Calculated properties

According to DFT-r2SCAN, HfTi₂MoN₂ (space group C2, no. 5) (remark: doubtful: the cell and its end members may not have kept one structure) has an energy of mixing ΔE_mix (reference states: Ti₃MoN₂ and Hf₃MoN₂, both in space group Imm2) of 0.433 meV/atom.